* solid Fe(C5H4Cl)(C5H5) (C5H4Cl has SMILES Clc1cc[cH-]c1), P21/c molecular crystal, primitive cell of 8 formula units, disorder represented by an ordered model: rev-vdW-DF2 mean Fe-C bond length 2.033 Å, shortest intermolecular C-H contact 2.64 Å, shortest intermolecular Cl-H contact 2.75 Å, shortest intermolecular H-H contact 2.34 Å, shortest intermolecular Fe-C contact 4.28 Å
* solid Fe(C11H11ClSi) (C11H11ClSi has SMILES C[Si](Cl)(c1ccc[cH-]1)c1ccc[cH-]1), molecular crystal, space group Cc, 2 formula units per primitive cell: rev-vdW-DF2 mean Fe-C bond length 2.036 Å, shortest intermolecular C-H contact 2.59 Å, shortest intermolecular Cl-H contact 2.72 Å, shortest intermolecular C-C contact 3.44 Å, shortest intermolecular Fe-C contact 4.15 Å